DFT results

crystal  symmetry  system  method  remark  result
alpha-Al2O3  R-3c  Pt on Al's site, charge +1, atom: O with 3 Al at 1.89 to 2.06 Å and 1 Pt at 2.00 Å, 2.0 Å from the defect  r2SCAN ΔSCF  such values missed their lab check  ΔBE(O 1s) vs. defect-free bulk 0.94 eV; initial-state contribution to the O 1s core-level shift relative to the perfect crystal 1.62 eV; final-state relaxation contribution to the O 1s BE shift from the perfect-lattice value -0.68 eV
O-covered Mo(110) (0.50 ML, threefold sites, 2×1)  -  O atom (bonded to Ru, and to 3 Mo of the surface; one of 3 alike) of intact adsorbed RuO4, adsorbed at a surface density of 0.89 × 10¹⁴ per cm²  r2SCAN ΔSCF on r2SCAN+rVV10 geometries  not checked against measurements; partly dissociated, with a bond stretched by over 18%; at best metastable, as a reacted form is lower; a bond of the surface opens  O 1s binding energy shift relative to O bonded to Ru in gas-phase RuO$_{4}$ (work function of the adsorbate-free surface added) -3.64 eV; initial-state contribution to the oxygen 1s chemical shift from oxygen bonded to ruthenium in RuO$_{4}$ vapour, corrected by adding the adsorbate-free substrate's work function -0.70 eV; O 1s BE shift due to final-state effects, referenced to O bound to Ru in RuO$_{4}$ vapor (WF of the adsorbate-free surface added to the BE) -2.94 eV